Calculated properties

- Heusler TmPd₂Pb: DFT-PBE volume 20.1 Å^3/atom
- orthorhombic FeTiO₃ (Pna2₁): r2SCAN+U ρ_calc 4.93 g/cm^3 [lab value: FeTiO3 (ilmenite, R-3): density 4.72 g/cm³ (from specific gravity)]